* Nb3Cs2F9 [C2/m, no. 12]: r2SCAN meta-GGA E_hull 0.0 meV atom⁻¹, cohesive energy 5.08 eV/atom, D_calc 4.31 g/cm³